First-principles data

SrZnSi2N4 [I-4] by DFT (PBEsol) → Debye temperature Θ_D from the average sound velocity 548.3 K
RbSeO4 [P-1] by HISS → mean atomic volume 19.6 Å3/atom
Cs2AuCl [Cmcm] by PET-MAD-S 1.6 (machine-learned potential) → formation energy -1.29 eV per atom
Be2CuInTe4 [I-42m], lattice parameters set to Be2CuGaTe4 values by DFT (r2SCAN) → lowest Γ-point phonon frequency excluding acoustic modes (imaginary reported as negative) 68.42 cm-1, direction-averaged optical dielectric constant 8.607, static refractive index n(0) averaged over directions 2.934